DFT results

Within HSE, Ca2SnS3O (Pmc21) is found to have an average S nearest-neighbor distance of 2.515 angstrom. Mn substituting for Si in NiSi2 (Fm-3m) (1 in 16) was studied in GGA-PBEsol, where its density of states within about 0.4 eV of the Fermi energy equals 0.291 states/eV per atom, its spin polarisation in the vicinity of the Fermi level equals -3.37 %, its total spin moment ms of the cell equals 3.977 Bohr magnetons and its largest on-site spin moment equals 3.218 Bohr magnetons. A sheet of NiSe (R-3m) (4 layers) was studied in LDA, where its density of states within about 0.2 eV of the Fermi energy equals 0.756 states/eV per atom. Within r2SCAN+SOC, Heusler ScPd2Al (Fm-3m) is found to have a density of states within about 0.4 eV of the Fermi energy of 0.478 states/eV per atom. Within PET-OMat-S (machine-learned potential), a neutral Ta vacancy (VTa) (site 1 of 2) in ordered Ta0.375Nb0.625P (Amm2) (32-atom cell, from the pure elements) is found to have a formation energy E_f of 3.75 eV. Within r2SCAN+SOC, Nb substituting for V in zircon-type ScVO4 (I41/amd) (1 in 6) (remark: doubtful: it includes the strain energy of another functional's geometry) is found to have a ΔE_sub of -0.15 eV. Cs2LiSb (Cmcm) was studied in HSE, where its calculated Eg (direct) equals 1.478 eV. A Sb-on-S substitution (SbS) (site 5 of 10) in Mo2NbS10Ta2 (P1) (1 in 20) was studied in r2SCAN+D3(BJ), where its ΔE_sub equals 2.61 eV. Within PBEsol+SOC, a Zn-on-Ge substitution (ZnGe) in scheelite zirconium germanate (1 in 4) is found to have a total spin moment ms of the cell of 1.999 Bohr magnetons, a largest on-site spin moment of 0.249 Bohr magnetons and a maximum absolute site-resolved orbital moment m_orb of 0.016 Bohr magnetons. AlFe3V2 (P4/mmm) was studied in r²SCAN, where its C13 equals 128.8 GPa, its C33 equals 290.5 GPa, its C44 equals 128.5 GPa, its largest on-site spin moment equals 1.850 Bohr magnetons, its Hill-averaged Poisson ratio equals 0.245 and its longitudinal wave speed cL in a polycrystal equals 7.135 km s⁻¹. the ordered Si0.5Ge0.5 (001) surface (P4122) (12.5 Å film, hydrogen-capped) was studied in HISS, where its VBM depth below vacuum equals 5.37 eV. A N-on-O substitution (NO) (site 1 of 2) in Nb4O5 (P42/nmc) (10% N) was studied in PBEsol+DMFT, where its largest local d moment surviving at long times in the paramagnet equals 0.172 Bohr magnetons and its highest instantaneous on-site magnetic moment of the d electrons equals 1.581 Bohr magnetons. Fe5Ga (Cmmm) was studied in r2SCAN+SOC, where its density of states within about 0.2 eV of the Fermi energy equals 0.512 states/eV per atom, its largest on-site spin moment equals 2.745 Bohr magnetons and its maximum absolute site-resolved orbital moment m_orb equals 0.047 Bohr magnetons. Hf2N3Y (P-3m1) was studied in PET-OMAD-S (machine-learned potential), where its cell volume per atom equals 12.1 Å3/atom. PbSr3Te4 (P4/mmm) was studied in GGA-PBEsol, where its elastic Debye temperature θD equals 195.9 K. Within GGA-PBEsol, the Co2Ga2Sr (100) surface (I4/mmm) (8.3 Å film) is found to have a largest on-site spin moment of 1.009 Bohr magnetons.